LAK on r2SCAN geometries gives an O atom (bonded to 4 In; to 3 In without the defect; 3.50 Å from the defect) at interstitial H (charge -1; as a hydroxyl; nearest metals In at 2.5 Å, In at 2.7 Å, In at 2.8 Å, In at 2.9 Å and In at 2.9 Å) in non-crystalline In₂O₃ (remark: such values missed their lab check; a learned potential made the glass; it may ionize in a larger cell; metals trap two of the electrons, and in HSE06 such forms are almost never as stable as charge +1; includes a lasting rearrangement of the glass) a quadrupole coupling C_Q of ¹⁷O of -2.87 MHz.
HSE06 predicts that Si on C's site near the interface of nitrided SiO2 on the polar faces of 4H-SiC (5.8 Å into the 4H-SiC from interface 2, the C face, (000-1), of 4H-SiC against nitrided SiO2, at a site bonded to 4 Si) (remark: one site in one model; one charge is only metastable; this method missed its lab check) has a vertical level above valence band of 4H-SiC (charge +2 to +1) of 0.04 eV, a relaxation energy after the vertical transition (charge +2 to +1) of 0.28 eV and a mass-weighted displacement ΔQ between the charge states (+2/+1) of 0.9 amu^½ Å.